Computed values

Compound, Method, Remark, out-of-plane electronic dielectric constant of the film
tetragonal HfO₂(001) (distorted by relaxation)/bcc W(100), r2SCAN+rVV10, this method missed its lab check, 4.59
P4/nmm LaOBr(001) on P63/mmc Ru(10-10), r2SCAN+rVV10, this method missed its lab check, 4.27
orthorhombic Si₂N₂O(010)/hexagonal Ti(101̄0), r2SCAN+rVV10, this method missed its lab check, 3.27
P4/nmm BiOCl(001) on P42/mnm RuO2(110), r2SCAN+rVV10, this method missed its lab check, 4.76
"SiO₂/Ge(001), slab 1 of 3", r2SCAN+rVV10, not checked against measurements, 2.27
Pm-3m BaZrO3(110) on Pm-3m NiAl(110), r2SCAN+rVV10, this method missed its lab check, 4.51
hexagonal BeO(101̄0)/β-Mo₂N(100), r2SCAN+rVV10, this method missed its lab check, 2.95
monoclinic ScAl₃N₄(010)/monolayer MoS₂, r2SCAN+rVV10, this method missed its lab check, 4.80
cubic BaF₂(111)/hexagonal WN(0001), r2SCAN+rVV10, this method missed its lab check, 2.30
orthorhombic SrZrO₃(010)/cubic Ir(100), r2SCAN+rVV10, this method missed its lab check, 4.25
rhombohedral YOF(0001)/monolayer WS₂, r2SCAN+rVV10, this method missed its lab check, 3.11
Pnma SrHfO3(010) on Fm-3m Cu(100), r2SCAN+rVV10, this method missed its lab check, 4.09